r2SCAN+rVV10 predicts that a surface Hf atom (bonded to 6 O, and to N of the adsorbate; 1.0 Å below the adsorbate-free surface's top heavy atom) beside reacted ZrCp(NMe2)3 (turned into C11H24N3Zr (with H from the slab, on Hf and O)) on hydroxylated (001) face of monoclinic-phase HfO2 bearing 7.6 bridging OH groups per square nanometer (surface concentration Γ = 0.95 nm⁻²) (remark: other products may be lower) has a shortest bond length Hf-O of 2.05 Å, a longest bond length Hf-O of 2.28 Å and a bond length Hf-N (to the adsorbate) of 2.37 Å.